DFT (PBEsol) predicts that the band of the Si-O stretch of OH bonded to Si (the lower in wavenumber of 2 such; one mode per cell) at the reacting site after the step O-H* + SiMe2(NMe2)2 → O-SiMe(NMe2)2* + CH4 on OH-terminated α-cristobalite SiO2(101) with 4.9 single Si-OH groups per nm² (1.6 nm² cell) (remark: such values missed their lab check in r2SCAN+rVV10; the product may have lower forms) has an ω_harm of 894 cm^-1.